First-principles data

Within DFT-LDA, Zr₂S₃Se (#156) is found to have a theoretical smallest valence-to-conduction band gap at the same k-point of 0.927 eV. Sn₃ZrS₃Se₅ (#156) was studied in DFT-LDA, where its theoretical smallest valence-to-conduction band gap at the same k-point equals 0.794 eV. CdZn2O3 (Cm) (+1% uniaxial strain along [010]) was studied in HSE06@PBE, where its theoretical smallest valence-to-conduction band gap at the same k-point equals 1.755 eV. SnGe4SiN8 (C2/m) was studied in GGA-PBE, where its theoretical smallest valence-to-conduction band gap at the same k-point equals 1.213 eV. PbRbI₂Br (#123) (under 1.5 GPa) was studied in GW (G0W0@PBE), where its theoretical smallest valence-to-conduction band gap at the same k-point equals 1.824 eV. Within HSE06@PBE, potassium triselenide (#36) (biaxial ε∥ = -2%, (010) plane) is found to have a theoretical smallest valence-to-conduction band gap at the same k-point of 1.397 eV. aluminum antimonide (lattice fixed to that of GaSb) was studied in PBE+D3(BJ), where its theoretical smallest valence-to-conduction band gap at the same k-point equals 1.639 eV. In the lab, unstrained AlSb (zincblende, F-43m) shows a smallest direct gap of 2.3 eV (295 K, critical point E0, electroreflectance). Within HSE03, HgMg₂S₂Se (#156) (lattice fixed to that of Cd₂HgS₂Se) is found to have a theoretical smallest valence-to-conduction band gap at the same k-point of 1.272 eV. GeSiN₂O (#8) (biaxial ε∥ = -2.25%, (100) plane) was studied in r2SCAN meta-GGA, where its theoretical smallest valence-to-conduction band gap at the same k-point equals 4.933 eV. HfZrBa₂O₆ (#123) was studied in vdW-DF-cx, where its theoretical smallest valence-to-conduction band gap at the same k-point equals 3.361 eV. Within HSE06 hybrid DFT, SnHfO₄ (#115) is found to have a theoretical smallest valence-to-conduction band gap at the same k-point of 3.343 eV. Within GGA-PBEsol, NbTa₃O₁₀ (#6) (uniaxially strained by -1% along [010]) is found to have a theoretical smallest valence-to-conduction band gap at the same k-point of 2.495 eV. Within PBE0@PBE, Sn₂PbO₃ (#129) (uniaxially strained by +1.5% along [001], zero transverse strain) is found to have a theoretical smallest valence-to-conduction band gap at the same k-point of 2.678 eV. AlInScN₃ (#44) (uniaxially strained by -1.5% along [001], zero transverse strain) was studied in GGA-PBEsol, where its theoretical smallest valence-to-conduction band gap at the same k-point equals 2.215 eV. Within GLLB-SC, cubic ruthenium diselenide is found to have a theoretical smallest valence-to-conduction band gap at the same k-point of 1.347 eV. Within HSE06 hybrid DFT, Ge₂N₂O (#36) is found to have a theoretical smallest valence-to-conduction band gap at the same k-point of 4.519 eV.